First-principles data

(101)-oriented tetragonal Fe6Co2N surface (I4/mmm, No. 139), 8.2 Å slab by PBEsol -> surface energy σ 2.74 J/m^2
(11-20)-oriented rhombohedral Al2B3P4As surface (R3m, No. 160), 5.2 Å slab by MACE-MPA-0 (machine-learned potential) -> surface energy σ 0.60 J/m^2
(11-20)-oriented trigonal KCrOsO6 surface (P312, No. 149), 10.2 Å slab by LDA (remark: not the ground state; doubtful: it includes the strain energy of another functional's geometry) -> surface energy σ 0.29 J/m^2
(110)-oriented chalcopyrite AgInSe2 surface (I-42d, No. 122), 4.3 Å slab by SCAN (remark: doubtful: it includes the strain energy of another functional's geometry) -> surface energy σ 0.31 J/m^2
Hf4ZrC5 (I4/mmm), (110) surface, 4.6 Å film by PET-OMat-S (machine-learned potential) -> surface energy σ 1.75 J/m^2
(010)-oriented monoclinic Ga2V2O7 surface (C2/m, No. 12), 4.3 Å slab by r2SCAN -> surface energy σ 1.17 J/m^2
BaMg2AuSi (I4mm), (100) surface, 4.5 Å film by rMS-RPBEl (remark: doubtful: it includes the strain energy of another functional's geometry) -> surface energy σ 0.77 J/m^2
Nb2V3Al (P63/mmc), (10-10) surface, 4.2 Å film by HSE06 (remark: doubtful: it includes the strain energy of another functional's geometry) -> surface energy σ 2.63 J/m^2
(001)-oriented orthorhombic Mn6Co5Ni surface (Immm, No. 71), 6.0 Å slab by MEAM (force field) -> surface energy σ 1.74 J/m^2
PtPd (P-6m2), (11-20) surface, 12.2 Å film by PET-OMAD-S (machine-learned potential) -> surface energy σ 1.93 J/m^2
TiCuAl2 (R-3m), (11-20) surface, 4.2 Å film by HISS (remark: doubtful: it includes the strain energy of another functional's geometry) -> surface energy σ 1.40 J/m^2
(110)-oriented tetragonal V2NbTa2C5 surface (I4/mmm, No. 139), 4.3 Å slab by PBEsol -> surface energy σ 1.78 J/m^2